First-principles data

decomposition of chemisorbed or physisorbed HCO to surface-bound CH and O on Al/Ir-terminated IrAl(110) by optB88-vdW//rev-vdW-DF2 (remark: not checked against measurements) → ΔE_rxn (species adsorbed separately) 0.04 eV
decomposition of chemisorbed or physisorbed SiClI2 to surface-bound SiI2 and Cl on Ni/Si-terminated NiSi(111) by optB88-vdW//rev-vdW-DF2 (remark: the same calculation in rev-vdW-DF2 missed its lab check) → transition-state energy relative to the adsorbed reactant 0.21 eV
alpha-Si3N4 in P31c, Ag on Si's site, on the 6c site with 4 N neighbours at a mean 1.74 Å by r²SCAN with HSE06 band edges (remark: less sure for a partly filled d or f shell; the host's gap may be too narrow) → trap level Et − Ev (+/0) 0.73 eV, trap depth Ec − Et (+/0) 5.40 eV, trap level Et − Ev (0/-) 1.65 eV, trap depth Ec − Et (0/-) 4.48 eV, trap level Et − Ev (-/2-) 2.48 eV, trap depth Ec − Et (-/2-) 3.65 eV
reaction Ru(Me-amd)2(CO)* → Ru(Me-amd)2* + CO* on Ru(0001), Me-amd: N,N'-dimethylacetamidinate by harmonic transition-state theory on RPBE//rev-vdW-DF2 (remark: an earlier saddle may be higher) → log10 of the rate constant of the forward reaction in s⁻¹ at 200 °C 13.0, log10 of the rate constant of the forward reaction in s⁻¹ at 300 °C 13.1, log10 of the rate constant of the forward reaction in s⁻¹ at 400 °C 13.1, log10 of the reverse rate constant in s⁻¹ at 300 °C, per site at unit coverages 9.6
HfZrO4 in Pc, vacancy of O, polar orthorhombic phase, Hf and Zr in alternate (001) planes, charge -1, spin 1/2, on the O site with 2 Hf and 2 Zr at a mean 2.19 Å, about C1 symmetry, nucleus: O with 2 Hf at 2.04 to 2.12 Å and 1 Zr at 2.15 Å, 4.39 Å from the atom with the most spin by HSE06 → p-orbital spin population in the atom's PAW sphere 0.008 electrons
wurtzite Al0.67Sc0.33N with B on 16.7% of the cation sites, (0001) film at 0% biaxial strain, one quasi-random Al24Sc16B8N48 cell, single domain by r²SCAN+rVV10 (remark: this method missed its lab check) → d33,f (clamped film, out-of-plane) 12.18 pm/V
NH3 adsorbed on Si(111), with one F on each top Si atom, coverage 0.87 per nm², intact by RPA@PBEsol//r²SCAN+rVV10 (remark: not checked against measurements; an idealized termination) → binding energy to the surface (negative if bound) -0.27 eV
TiN(111) with θ(O) = 1 at the next N sites and θ(H) = 1/3 on top of the O, reaction O-H* + Ru(chd)(CO)3 → O-Ru(CO)3(chd·H)* (Ru(chd)(CO)3 = tricarbonyl(1,3-cyclohexadiene)ruthenium), at a gas pressure of 10 Pa, in a 0.93 nm² simulation cell by transition-state theory on rev-vdW-DF2//r²SCAN+rVV10 (remark: this method missed its lab check on sticking probabilities; with estimated vibrations) → log10 of the site-normalized net reaction rate in s⁻¹ at 150 °C, with competing channels neglected -17.5, log10 of the site-normalized net reaction rate in s⁻¹ at 250 °C, with competing channels neglected -14.1, log10 of the site-normalized net reaction rate in s⁻¹ at 350 °C, with competing channels neglected -11.8, log10 of the site-normalized net reaction rate in s⁻¹ at 450 °C, with competing channels neglected -10.5
vacancy-compensated Ca-doped Pca2₁ ZrO2, Ca on 3.12% of cation sites and vacancies on 1.56% of O sites, (001) film, 0% biaxial strain, Zr31CaO63 SQS cell, homogeneous polarization switching via the tetragonal phase by PBEsol (remark: not checked against measurements) → energy barrier to polarisation reversal, ΔEb 32.4 meV per formula unit, end-point energy difference of the switching path (final minus initial) at fixed dopant arrangement 12.9 meV per formula unit, spontaneous polarization Ps (half the switched charge along c) 49.4 μC/cm²
4H-SiC(000-1), otherwise H-terminated, reaction SiH3* → SiH2* + H* (decomposition of an adsorbed fragment; the group's H moves to a surface C atom that is two bonds from its site) at two neighbouring top atoms (C-SiH3 and bare C), lateral cell area of 0.98 nm² by transition-state theory on ωB97M-V//r²SCAN+rVV10 (remark: r2SCAN+rVV10 missed its lab check on barriers) → log10(k/s⁻¹) at 1100 °C 9.9, log10(k/s⁻¹) at 1350 °C 10.3, log10(k/s⁻¹) at 1600 °C 10.6
zinc-blende indium phosphide in F-43m, cubic, Sn dopant on an In site, +1 charge state, 1 × 10²⁰ defects per cm³, at 300 K within the relaxation time approximation, excluding scattering by free carriers by PBEsol (partly with r²SCAN force constants) + T-matrix and Boltzmann transport (remark: the same calculation in r2SCAN missed its lab check on dopants that give free carriers; the defect's scattering is probably a little low) → 50% accumulation frequency of the lattice thermal conductivity 1.3 THz, phonon mean free path (MFP) at which cumulative κ reaches 50% of the total 570 nm
the gas-phase dissociative electron attachment e⁻ + AuMe(NH3) → Au(NH3)⁻ (as loosely held pieces) + CH3 by B2GP-PLYP-D3(BJ)//ωB97X-D3(BJ) (remark: not checked against measurements) → thermodynamic threshold (T = 0 K) 1.43 eV